{"formula": "Ga₂SeS", "case": "isolated sheet", "xc": "DFT (PBE)", "calculated bandgap energy [eV]": 2.00}
{"formula": "brookite (TiO₂)", "case": "under biaxial strain of -3% in the (001) plane", "xc": "GFN1-xTB (tight binding)", "E(ε) − E(0) [meV/atom]": 15.49, "half-trace of the in-plane stress tensor (compression negative) [GPa]": -8.892}
{"formula": "ScInN₂ (scandium indium nitride)", "sg": "R3m", "xc": "PET-OMat-S+D3(BJ) (machine-learned potential)", "atomic volume [Å³ per atom]": 15.0}
{"formula": "Sr₃HfTiO₇ (strontium hafnium titanium oxide)", "sg": "I4mm", "xc": "SevenNet-l3i5+D3(BJ) (machine-learned potential)", "softest optical mode frequency at q = 0 (negative if unstable) [1/cm]": -152.2}
{"formula": "Se", "sg": "P3121", "case": "+3% biaxial strain in the (0001) plane", "xc": "PBE+D3(BJ)", "lattice parameter a [Å]": 4.183, "cell parameter along the c axis [Å]": 5.056, "density [g/cm³]": 5.136, "average distance from each atom to its closest neighbor [Å]": 2.430, "min. Se–1NN distance [Å]": 2.430, "maximum first-shell Se–neighbour separation r_max [Å]": 2.430, "observed": "unstrained Se (P3121): a = 4.364 Å (300 K); unstrained Se (α, blue, hexagonal, P3121): density 4.79 g/cm³ (293 K)"}
{"formula": "W3Mo5N8", "sg": "C2/m", "xc": "DFT (PBEsol)", "remark": "doubtful: it includes the strain energy of another functional's geometry", "energy relative to the ordered Cm structure [meV/atom]": -3.253}
{"formula": "Hf₃ZrSe₈ (hafnium zirconium selenide)", "sg": "P2/m", "case": "under biaxial strain of -0.75% in the (100) plane", "xc": "PBE+D3(BJ)", "lattice parameter a [Å]": 6.085, "cell parameter along the b axis [Å]": 7.394, "cell parameter along the c axis [Å]": 6.393, "density [g/cm³]": 7.265, "average distance from each atom to its closest neighbor [Å]": 2.665, "min. Se–1NN distance [Å]": 2.663}
{"formula": "corundum-type In₂O₃", "sg": "R3̄c", "xc": "revPBE", "calculated Eg (direct) [eV]": 1.343, "observed": "In2O3 (cubic, Ia-3): band gap 2.8 eV (direct)"}